1. Hf₅Sn₂Te₂S₁₀ [No. 12], ISPIN = 1: r2SCAN+rVV10 energy of formation -1.42 eV/atom